Simulation summary

We ran r2SCAN molecular dynamics on the recoil ejection of HfS from the surface of monoclinic HfO2(-111), initially bare, with O replaced by S at 5.3 per nm² (19.02 eV recoil along the outward surface normal applied to HfS as a unit, bridging ligands included, 3 Hf-O, 2 Hf-S and 1 S-Hf surface bonds, Hf 1.44 Å beneath the topmost atom, 1.31 nm² supercell, T = 0 K, single MD trajectory, fragment taken as the kicked atoms with any ligands carried along, less any that detached) (remark: may be off, as the trajectory didn't conserve energy well) and found that its rise of the departing fragment (at 13.92 fs) is 0.57 Å, its rise of the departing fragment (at 25.35 fs) is 1.01 Å, its rise of the departing fragment (at 39.99 fs) is 1.53 Å, its rise of the departing fragment (at 56.08 fs) is 2.05 Å, its rise of the departing fragment (at 72.29 fs) is 2.54 Å and its rise of the departing fragment (at 90.06 fs) is 3.03 Å.